First-principles data

monoclinic InGaAlP3 (Cm), +1.5% biaxial strain parallel to (100), zero out-of-plane strain by DFT (PBE) → average nearest-neighbor distance 2.428 angstrom, min. Ga–1NN distance 2.402 angstrom, longest Ga bond length in the first coordination shell 2.441 angstrom
monoclinic HfZrRuN3 (P21/m), in the HfZrNbN3 lattice by DFT (PBE) → average nearest-neighbor distance 2.146 angstrom, mean distance d_avg of the 6 nearest atoms from the Ru site 2.259 angstrom
tetragonal ordered Hf0.25Ti0.25Zr0.5O2 (I-42m), +1.5% strain along [001], no Poisson relaxation by r2SCAN meta-GGA → average nearest-neighbor distance 1.982 angstrom, min. Ti–1NN distance 1.858 angstrom, longest Ti bond length in the first coordination shell 1.858 angstrom
rhombohedral Ge2O3H2 (R-3), [11-20]–[1-100] shear strain: +2.25% by r2SCAN+D3(BJ) → average nearest-neighbor distance 1.611 angstrom, min. Ge–1NN distance 1.492 angstrom, longest Ge bond length in the first coordination shell 1.509 angstrom
trigonal Au5HgSbO6 (P-31c), in the Ag5HgSbO6 lattice by DFT (PBE) → average nearest-neighbor distance 2.136 angstrom, average first-shell bond length around the Au site 2.221 angstrom
orthorhombic W2MoVS8 (Pmm2), -3% biaxial strain parallel to (010), zero out-of-plane strain by PBE+D3(BJ) → average nearest-neighbor distance 2.360 angstrom, min. V–1NN distance 2.324 angstrom, longest V bond length in the first coordination shell 2.344 angstrom
hexagonal WHfSe2Te2 (P-6m2), in the WMoSe2Te2 lattice by r2SCAN+D3(BJ) → average nearest-neighbor distance 2.697 angstrom, mean distance d_avg of the 6 nearest atoms from the Hf site 2.842 angstrom
Ir2Co3Ni (C2/m), +2.4% uniaxial strain along [001], other dimensions held by DFT (PBEsol) → average nearest-neighbor distance 2.533 angstrom, min. Ir–1NN distance 2.540 angstrom, longest Ir bond length in the first coordination shell 2.685 angstrom
orthorhombic CoAgCu2 (Pmm2), +1.6% strain along [001], no Poisson relaxation by DFT (PBEsol) → average nearest-neighbor distance 2.534 angstrom, min. Co–1NN distance 2.541 angstrom, longest Co bond length in the first coordination shell 2.694 angstrom
LuTaS2Se2, 2D sheet, strained +0.5% along both in-plane axes by DFT (PBEsol) → average nearest-neighbor distance 2.514 angstrom, separation of the outermost nuclei along the surface normal 3.040 angstrom, min. Se–1NN distance 2.570 angstrom, longest Se bond length in the first coordination shell 2.774 angstrom
monoclinic In6Te3Se2S (Cm), [010]–[001] shear strain: +2.25% by PBE+D3(BJ) → average nearest-neighbor distance 2.716 angstrom, min. In–1NN distance 2.586 angstrom, longest In bond length in the first coordination shell 2.822 angstrom
monoclinic Zn2PbSn (Pm), in the Zn2PbBi lattice by DFT (PBE) → average nearest-neighbor distance 2.825 angstrom, mean distance d_avg of the 7 nearest atoms from the Sn site 3.112 angstrom
hexagonal Ge2Sb2Te5 (P-3m1), +1% uniaxial strain along [1-100], other dimensions held by rev-vdW-DF2 → average nearest-neighbor distance 3.005 angstrom, min. Te–1NN distance 2.991 angstrom, longest Te bond length in the first coordination shell 3.203 angstrom
cubic TaN (Fm-3m), in the VN lattice by DFT (PBEsol) → average nearest-neighbor distance 2.044 angstrom, mean distance d_avg of the 6 nearest atoms from the Ta site 2.044 angstrom
trigonal Se (P3221), +1% biaxial strain in the (0001) plane, other dimensions held by PBE+D3(BJ) → average nearest-neighbor distance 2.440 angstrom, min. Se–1NN distance 2.440 angstrom, longest Se bond length in the first coordination shell 2.440 angstrom
HfW2TiSi4 (Pm), +1% biaxial strain in the (001) plane, other dimensions held by DFT (PBEsol) → average nearest-neighbor distance 2.555 angstrom, min. Ti–1NN distance 2.620 angstrom, longest Ti bond length in the first coordination shell 2.724 angstrom